Simulation summary

B2 ruthenium monoaluminide, fixed RuGa cell
functional: LDA
bulk modulus: 219 GPa
experiment: unstrained RuAl (Pm-3m): bulk modulus 208 GPa

zirconium monosilicide (ZrSi) (space group Fm-3m), fixed ZrAs cell
functional: SevenNet-l3i5 (machine-learned potential)
bulk modulus: 115 GPa